crystal & symmetry & system & theory & electronic density of states near the Fermi level (within about 0.2 eV) [states/eV per atom] \\
\hline
CaAu2Si2 & - & (100) thin film, slab thickness of about 11 Å & PBEsol+D3 & 0.399 \\
tetragonal Ta3Nb4 & I4/mmm, #139 & - & HSE06 hybrid DFT & 1.200 \\
Y5Pd4In & P4/mmm & - & r²SCAN+SOC & 0.546 \\
orthorhombic Pd3In2Sb & Cmcm, #63 & (1 0 0) face, thickness t = 12.2 Å & SOGGA & 0.511 \\